Formula & Space group & Functional & Result \\
\hline
HfSi2Ge3N8 & C2/m, no. 12 & DFT (r2SCAN) & mean interatomic distance between silicon and its 6 nearest neighbouring atoms 1.937 Å; mean interatomic distance between hafnium and its 6 nearest neighbouring atoms 2.101 Å \\
W4SiC3 & Fmm2 & DFT (r2SCAN) & mean interatomic distance between silicon and its 6 nearest neighbouring atoms 2.351 Å \\